DFT-PBEsol predicts that boron on the arsenic site (BAs) in zinc blende aluminum arsenide (q = -2) has an isotropic on-site force constant of B of 14.2 eV/Å².
r2SCAN with semicore states predicts that an O atom (bonded to 1 In and 3 Ga at 1.91 to 2.30 Å) in a-InGaZnO₄ (cooling rate 3 K/ps) (pristine, quenched model 7) (remark: such values missed their lab check; a learned potential made the glass) has an oxygen-17 quadrupolar coupling C_Q of 2.73 MHz.